At the LAK on r2SCAN geometries level, ZnO:V (P63mc, [V] = 2.6×10²¹ cm⁻³, 6.25% of Zn sites) (periodic array of neutral dopants, at the undoped r2SCAN lattice, no spin-orbit coupling) (remark: not checked against measurements) shows a centroid of the lowest majority-spin V d-derived conduction-band level above the VBM of 3.54 eV, an Ed,min − EV for the lowest majority-spin V d level in the conduction band of 3.17 eV, a top of the lowest V d level in the majority-spin channel of the conduction band above the valence band maximum of 3.82 eV, an occupancy of the lowest majority-spin V d level in the conduction band of 0.0 % and a share on V of the lowest majority-spin V d level in the conduction band of 68 %. At the HSE06 on r2SCAN geometries level, 4H-SiC (P63mc) with V on 2.78% of the C sites (1.3×10²¹ cm⁻³) (periodic array of neutral dopants, site beside 4 Si (hexagonal), at the undoped r2SCAN lattice, site symmetry m, no spin-orbit coupling) (remark: not checked against measurements; another form is close in energy, and other methods may prefer it) shows a centroid of the lowest majority-spin V d-derived conduction-band level above the VBM of 4.32 eV, an Ed,min − EV for the lowest majority-spin V d level in the conduction band of 4.02 eV, a top of the lowest V d level in the majority-spin channel of the conduction band above the valence band maximum of 4.50 eV, an occupancy of the lowest majority-spin V d level in the conduction band of 0.0 % and a share on V of the lowest majority-spin V d level in the conduction band of 36 %.